{"formula": "amorphous InGaZnO4 of low density (5.24 g/cm³)", "case": "In atom (with a share of the trapped electrons; neighbours O at 2.11, 2.12, 2.15 and 2.42 Å; nearest metal Zn at 2.73 Å; 1.71 Å from the defect) at an O vacancy (charge 0; the missing O was bonded to 2 In and 2 Zn; nearest metals In at 1.7 Å, Zn at 1.9 Å, In at 2.1 Å, Zn at 2.1 Å and Ga at 3.4 Å)", "xc": "r2SCAN", "remark": "not checked against measurements; a learned potential made the glass; with the core hole its sign may differ", "initial-state ΔBE(In 1s) vs. the In mean in the defect-free film [eV]": -0.16, "initial-state In 1s core-level binding energy shift relative to the same atom in the defect-free structure [eV]": 0.20}